DFT results

Be1 Hg3 Se4 (space group No. 121) by r2SCAN+rVV10 → bulk modulus 59 GPa
(0 0 1)-oriented Ba2 C1 F12 Li1 O3 Rb1 Th4 surface (space group No. 65) by r2SCAN+rVV10 → semilocal ionisation energy 1.01 eV, semilocal electron affinity -2.17 eV
In2 Lu1 Na1 Sc2 Se6 (space group No. 63) by r2SCAN+rVV10 → density 5.48 g/cm³, energy above competing phases 51 meV/atom, cohesive energy 4.50 eV/atom
neodymium iridate (space group No. 227) by r2SCAN → shear modulus 72 GPa, Young's modulus 194 GPa
(01-12)-oriented Bi1 Ca1 Na1 O6 W1 surface (space group No. 146) by r2SCAN → surface energy 0.61 J/m²
(0001)-oriented Ir2 Mo2 N1 Os1 surface (space group No. 156), slab: large by r2SCAN → adsorption energy of N by r2SCAN -0.39 eV, adsorption energy of O by r2SCAN 0.79 eV, adsorption energy of N less that of O by r2SCAN -1.18 eV
Al1 Ge1 S3 (space group No. 148) by optB86b-vdW → barrier to sliding 1.28 meV/Å²
Zr2Ir3AlGe (space group R3m), (01-15) surface by PBEsol (remark: may be polar) → surface energy 2.09 J/m²